Calculated properties

formula & space group & system & functional & remark & electron effective mass [m_e] \\
\hline
C9H9ClN2O2 & P-1 & - & r2SCAN+D3(BJ)-ATM & doubtful & 2.90 \\
Mg2Cd3SSe4 & Imm2 & - & TASK & - & 0.23 \\
C$_{2}$N$_{2}$O$_{6}$S$_{2}$ & C2/c & - & HSE06+D3(BJ) & doubtful & 5.10 \\
CsHgN$_{3}$O$_{6}$ & R3 & -3% biaxial strain parallel to (0001) & WC & - & 0.45 \\
In3Al2P4As & R3m & - & GGA-PBEsol & - & 0.09 \\
ordered In$_{0.5}$Ga$_{0.5}$S$_{0.5}$Se$_{0.5}$ & - & free-standing 2D crystal & GLLB-SC & - & 0.37 \\
chalcopyrite magnesium silicon phosphide & - & uniaxially strained by -4.5% along [110], zero transverse strain & MS-B86bl & - & 0.34 \\
CdSbTe$_{2}$Cl & C2/m & - & SOGGA & - & 0.17 \\
YGaO$_{3}$ & Pm$\bar{3}$m & - & rSCAN & - & 0.52 \\
Rb$_{2}$SrSn$_{2}$Te$_{4}$ & C2/m & - & GGA-PBEsol & - & 0.22 \\
Al3InP4S12Se4 & P1 & - & LDA & - & 0.92 \\
C$_{4}$H$_{5}$N$_{3}$O$_{2}$ & P1 & - & r2SCAN+D3(BJ) & doubtful & 2.65 \\